Simulation summary

We ran DFT-r2SCAN on the Pt_Ir defect in IrCrTi2 [P4/mmm] (1 in 8) (remark: doubtful: the cells may be in different spin or electronic states, so their differences needn't come from the stated change) and found that its energy of substitution is -1.01 eV.